Calculated properties

Within DFT-PBEsol, a Zn_Hg center in ordered Cd₀.₅Hg₀.₅Te in P3m1, trigonal (1 out of 9) is found to have a theoretical energy of the lowest unoccupied state relative to the highest occupied state of 0.000 eV.